Computed values

With LAK on r²SCAN geometries, we obtain for a Zn atom (bonded to 4 O; to 5 O without the defect; 3.89 Å from the defect) at interstitial H (charge +1; as a hydroxyl; nearest metals In at 2.6 Å, In at 2.7 Å, In at 2.8 Å, In at 2.9 Å and In at 3.0 Å) in amorphous In-Zn oxide (In:Zn = 2:1) (remark: such values missed their lab check; a learned potential made the glass) a quadrupole coupling C_Q of ⁶⁷Zn of -20.5 MHz.
With r2SCAN, we obtain for a Zn atom (bonded to 4 O; 3.07 Å from the defect) at interstitial H (charge -1; as a hydroxyl; nearest metals Zn at 2.2 Å, Zn at 2.4 Å, Zn at 2.4 Å, Zn at 2.4 Å and Zn at 2.8 Å) in amorphous Ga-Zn-O with Ga:Zn = 1:5 (remark: such values missed their lab check; a learned potential made the glass; it may ionize in a larger cell; metals trap two of the electrons, and in HSE06 such forms are almost never as stable as charge +1; includes a lasting rearrangement of the glass) a quadrupole coupling C_Q of ⁶⁷Zn of 15.8 MHz and a field-gradient asymmetry η of 0.24.